We ran r2SCAN meta-GGA on GaInCo₄Y₄ (space group C2) and found that its mean bond length at the Ga site for 4-fold coordination is 2.563 Å and its mean bond length at the In site for 4-fold coordination is 2.702 Å.